crystal & case & theory & remark & result \\
\hline
the gas-phase dissociation Si(GeH3)(OMe)3 → Si(GeH3)(OMe)2 + OCH3 & - & ωB97M-V//ωB97X-D3(BJ) & not checked against measurements & 0 K bond dissociation energy 5.05 eV \\
gas-phase reaction CH3CH2SH + cyclo[CH2SiH2CH2SiH2] → CH3CH2SSiH2CH2SiH2CH3 & second reactant: a molecular model of a carbosilane ring of two Si; surface modeled: a low-k organosilicate & transition-state theory with Eckart tunneling on ωB97M-V//ωB97X-D3(BJ) & not checked against measurements & high-pressure-limit log₁₀(reaction efficiency per collision) at 100 °C -29.4; high-pressure-limit log₁₀(reaction efficiency per collision) at 200 °C -24.4; high-pressure-limit log₁₀(reaction efficiency per collision) at 300 °C -21.2; high-pressure-limit log₁₀(reaction efficiency per collision) at 400 °C -18.9 \\
gas-phase negative ion formation via e⁻ + FSO$_{3}$H → HOSFO + O⁻ & parent molecule: fluorosulfonic acid & PBE0-D3(BJ)//ωB97X-D3(BJ) & not checked against measurements & 0 K thermochemical limit for the reaction 2.96 eV \\
unimolecular decomposition of MoClBr$_{3}$(g) to MoBr$_{3}$(g) and Cl(g) & - & PBE0-D3(BJ)//ωB97X-D3(BJ) & not checked against measurements & 0 K bond dissociation energy 3.47 eV \\
single adatom of Ru on the Ir(111) substrate capped with one pseudomorphic Cu layer & - & GGA-PBEsol & not checked against measurements; the adatom is metastable, as it's lower once it enters or rearranges the surface; it may sink or react before it hops; it's partly embedded in the top layer; the added element's arrangement is assumed & E$_{d}$ (hopping, easiest direction) 0.745 eV; E$_{a}$ for exchange with a surface atom 0.231 eV \\
amorphous Al$_{2}$O$_{3}$/amorphous InGaZn$_{4}$O$_{7}$ heterostructure & Al atom (bonded to 5 O at 1.80 to 2.10 Å; 4.1 Å from the defect's centre; 3.1 Å into the amorphous Al2O3 from the interface) at an O vacancy with added 2 H (charge +4; 0.3 Å into the amorphous InGaZn4O7 from the interface) in a stack & HSE & one small model of the interface; includes a wider rearrangement of the stack; atoms move off their sites; the passivant doesn't stay bonded at the defect & q_Al (IAO, ground state) 1.33 e \\
amorphous In-Ga-Zn oxide (In:Ga:Zn = 2:1:1) & O atom (bonded to 1 Ga and 3 Zn at 1.89 to 2.04 Å), defect-free, quenched sample 4 & LAK on r2SCAN geometries & such values missed their lab check; a learned potential made the glass & ¹⁷O QCC (C_Q) -2.88 MHz \\
amorphous In-Ga oxide (In:Ga = 3:1) & O atom (bonded to 4 In; 3.27 Å from the defect) at an O vacancy (charge 0; the missing O was bonded to 3 In; nearest metals In at 1.7 Å, In at 2.0 Å, In at 2.1 Å, In at 3.7 Å and In at 3.7 Å) & HSE06 on r2SCAN geometries & such values missed their lab check; a learned potential made the glass; the structure isn't a minimum in HSE06; it may ionize in a larger cell & ¹⁷O QCC (C_Q) 0.64 MHz \\
amorphous mixed oxide of indium, gallium and zinc in the atomic proportions 1:1:2 & In atom (neighbours O at 2.06, 2.14, 2.16, 2.21 and 2.26 Å; nearest metal Zn at 3.03 Å; 2.11 Å from the defect) at an O vacancy (charge +1; the missing O was bonded to 1 In, 1 Ga and 2 Zn; nearest metals Zn at 1.8 Å, Zn at 2.1 Å, In at 2.1 Å, Ga at 2.4 Å and Zn at 3.5 Å) & LAK on r2SCAN geometries & not checked against measurements; a learned potential made the glass; it may ionize in a larger cell; the isotropic part lacks core polarization; this form is never the stable one in HSE06 & isotropic hyperfine constant A$_{iso}$ of ¹¹⁵In 169 MHz; ¹¹⁵In hyperfine coupling tensor principal component (smallest in magnitude) 161 MHz; middle eigenvalue of the In-115 hyperfine matrix (ordered by magnitude) 163 MHz; ¹¹⁵In hyperfine coupling tensor principal component (largest in magnitude) 183 MHz \\
interstitial H in amorphous Ga2O3 & charge -1, as a hydroxyl whose O is bonded to Ga at 1.91 Å, Ga at 1.98 Å, with the next O 2.21 Å from H & r²SCAN & a learned potential made the glass; this method's wavenumbers just missed their lab check & harmonic ν(O-H) 3687 cm-1; O–H bond distance 0.968 angstrom; net atomic charge of H from Bader analysis 0.59 e \\
amorphous InGaZnO$_{4}$ & Zn atom (with a share of the trapped electrons; neighbours O at 1.89 and 2.01 Å; nearest metal Ga at 2.48 Å; 1.63 Å from the defect) at an O vacancy (charge 0; the missing O was bonded to 1 Ga and 2 Zn; nearest metals Zn at 1.6 Å, Ga at 1.7 Å, Zn at 1.8 Å, Zn at 2.7 Å and Zn at 3.3 Å) & r²SCAN & a learned potential made the glass & increase in s-electron count within the atomic sphere relative to the same atom without the defect 0.06 \\
β-phase Si$_{3}$N$_{4}$(0001) covered by 6.0 OH and 6.0 NH per nm² & reaction O-H* + HfI4 → O-HfI3* + HI, simulation cell cross-section 1.50 nm² & rev-vdW-DF2//r2SCAN+rVV10 & r2SCAN+rVV10 missed its lab check on barriers; a lower path may exist; the slab has a lower form & ΔE‡ relative to the separated reactants 0.24 eV \\